Q: What does ωB97X-D3(BJ) give for the transition state of the gas-phase reaction MoH2Cp2 + Si(OCH3)(OSiH3)3 → MoH(CH3O)Cp2 + SiH(OSiH3)3 (singlet path; second reactant: a molecular model of a methoxy group; surface modeled: silica)?
A: The modulus of the imaginary frequency ω‡ is 312 1/cm, the Mo–Si distance for the extra bond between the two reactants is 3.39 Å, the Mayer bond order of the extra molybdenum–silicon bond connecting the two reactant fragments is 0.12 and the sum of Hirshfeld charges on the atoms of the first reactant is 0.48 e.

Q: What does B3LYP-D4/C-PCM give for the first TS of the aqueous ZrF3-OZr(OH)3 + H3PO4 reaction (Zr-O bond breaking, cluster model of ZrO2) (3 further explicit waters, etchant at 1 mol/L, a path on which the metal first binds the new group; at this point: Zr-O forms)?
A: The modulus of the imaginary frequency ωi is 61 1/cm and the angle θ between the incipient bond and the bond to the leaving group (LG) is 70 deg.

Q: What does ωB97X-D3(BJ) give for the transition state of the gas-phase reaction Ru(C2H5)Cp(CO)2 + Si(NH2)(OSiH3)3 → Ru(NHSi(OSiH3)3)Cp(CO)2 + C2H6 (singlet path, step 3 of 3; second reactant: a molecular model of an amino group on oxide; surface modeled: silicon oxynitride)?
A: The modulus of the imaginary frequency ω‡ is 231 1/cm, the C–N distance for the extra bond between the two reactants is 1.76 Å, the Mayer bond order of the extra carbon–nitrogen bond connecting the two reactant fragments is 0.30 and the sum of Hirshfeld charges on the atoms of the first reactant is 0.12 e.

Task: estimate the ωB97X-D3(BJ) result for the gas-phase abstraction TS connecting the reactants Ta(CH3)3Cl2 + NH2 to the products Ta(CH2)(CH3)2Cl2 + NH3 (reaction path with spin multiplicity 2).
Answer: modulus of the imaginary frequency ω‡ 1112 1/cm, Ta–N distance for the extra bond between the two reactants 2.17 Å, Mayer bond order of the extra tantalum–nitrogen bond connecting the two reactant fragments 0.70, sum of Hirshfeld charges on the atoms of the first reactant 0.06 e and sum of atomic spin populations over the first reactant 0.86